First-principles data

Q: What does DFT-HSE06 give for Sc on Si's site in 4H-SiC (P63mc) (4H polytype, charge 0, spin 1/2, on the quasi-cubic site of Si, about Cs symmetry, nucleus: C with 4 Si at 1.90 to 1.93 Å, 3.18 Å from the atom with the most spin)?
A: The carbon-13 contact hyperfine coupling is 2.26 MHz, the dipolar ¹³C hyperfine coupling constant T (A∥ = a_iso + 2T) is 3.41 MHz, the integrated spin magnetization in the atom's Voronoi volume is 0.030 electrons, the net s-electron spin within the atom's projector augmented-wave sphere is 0.001 electrons and the atomic p spin population ρ_p (PAW sphere) is 0.019 electrons.

Task: estimate the r2SCAN on HSE06 geometries result for an aluminum-vacancy complex (Al_C–v_C) in cubic diamond (carbon) (charge -1, spin 1, about D3d symmetry, nucleus: C with 4 C at 1.54 to 1.55 Å, 2.46 Å from the atom with the most spin, mean of 6 alike) (remark: in a test radical the isotropic part was over 25% off the all-electron value).
Answer: carbon-13 contact hyperfine coupling 5.67 MHz and dipolar ¹³C hyperfine coupling constant T (A∥ = a_iso + 2T) 1.15 MHz